Cu3GeSe2S2 [Fmm2, #42] was studied in DFT (r2SCAN), where its density of electronic states at ε_F equals 0.56 per eV per atom.
Within DFT (r2SCAN), Ni2Pd3Cu3 [Immm, #71] is found to have a density of electronic states at ε_F of 0.74 per eV per atom.
Within DFT (r2SCAN), FeP3 [Im-3] is found to have a density of electronic states at ε_F of 0.17 per eV per atom.
Within DFT (r2SCAN), Ag2Ga3Sn [Cmcm] is found to have a density of electronic states at ε_F of 0.34 per eV per atom.